crystal, space group, case, experimental value, theory, result
orthorhombic Ga4Zr14Sc2CsSi10Sb2, Cmmm, -, -, DFT-r2SCAN, calculated density 5.84 g/cm³; E_hull (compound itself excluded from the hull) 47 meV per atom; E_coh per atom 5.47 eV atom⁻¹; density of states at the Fermi level 0.49 per eV per atom
trigonal ThS2, P-3m1, -, ThS2 (Pnma): formation enthalpy = -626.3 kJ/mol (298 K), r2SCAN+rVV10, E_f -2.12 eV atom⁻¹
Zr2As, P4/nmm, (111) surface, -, r2SCAN+rVV10, work function φ 3.78 eV
monoclinic ZrYb4N4, P2/m, -, -, DFT-r2SCAN, cell volume per atom 15.2 Å^3/atom
rhombohedral YLuO3, R-3, -, -, "HSE06 with spin-orbit coupling where it matters, over all directions", electron band mass 0.46 m₀
Ti6Ru7Al, R-3, (3-2-12) surface, -, DFT-r2SCAN, surface energy 2.81 J/m2
triclinic TlBO2, P-1, -, -, DFT-r2SCAN, shear elastic modulus 6 GPa; Young's modulus E 16 GPa
monoclinic Mg6Ca15Sb4As2S12(010), C2/m, -, -, r2SCAN+rVV10, surface energy 0.87 J/m2